Computed values

Task: estimate the r2SCAN result for Tl2CuGeCl6 in Fm-3m.
Answer: E_f -0.99 eV/atom

Task: estimate the r2SCAN result for CaPd3F9 in Cc.
Answer: E_f -1.99 eV/atom

Q: What does r²SCAN+rVV10 give for Ag3PtI2Cl6 in C2/m?
A: The E_f is -0.55 eV/atom.

Task: estimate the r2SCAN result for Cu5AgZn2 in Amm2.
Answer: E_f -0.02 eV/atom